DFT results

According to transition-state theory on optB88-vdW//r²SCAN+rVV10, RuO4 adsorbed on a full inhibitor layer of benzotriazole (bound by benzotriazole + NH2* → C6H4N3* + NH3; 3.4 per nm²), less one molecule per cell, on amorphous Si3N4 with 4.3 NH2 and 4.3 NH per nm² (1.16 nm² cell) (remark: not checked against measurements; one patch of a glass that a learned potential made; the slab has a lower form; with estimated vibrations) has an activation energy of non-dissociative desorption at 250 °C (Arrhenius) of 0.70 eV, a log10[k$_{des}$,mol (s⁻¹)] at 150 °C of 7.1, a log10[k$_{des}$,mol (s⁻¹)] at 250 °C of 8.7 and a log10[k$_{des}$,mol (s⁻¹)] at 350 °C of 9.7.